Calculated properties

Q: What does GFN1-xTB (tight binding) give for As2AlB3N6 in P3m1 (at 4 GPa)?
A: The DOS within ~0.4 eV of E_F is 0.228 states/eV per atom.

Q: What does WC give for insizwaite (platinum dibismuthide)?
A: The DOS within ~0.4 eV of E_F is 0.380 states/eV per atom.